With r2SCAN meta-GGA, we obtain for SnSb3(PO4)4 (Pm, #6) a m*_DOS (electrons) of 10 mₑ, a Nc at 300 K of 8e+20 per cm³, a ΔE to next CB (same spin) of 2.75 eV, a hole eff. mass of 6.0 mₑ, a density-of-states mass md* for holes of 10 mₑ and an effective density of states in the valence band at 300 K of 8.4e+20 per cm³.
With r2SCAN+rVV10, we obtain for CuPdCl4 (P-1, #2) a m*_DOS (electrons) of 13 mₑ, a Nc at 300 K of 1.2e+21 per cm³, a ΔE to next CB (same spin) of 0.57 eV, a hole eff. mass of 2.8 mₑ, a density-of-states mass md* for holes of 3.0 mₑ and an effective density of states in the valence band at 300 K of 1.3e+20 per cm³.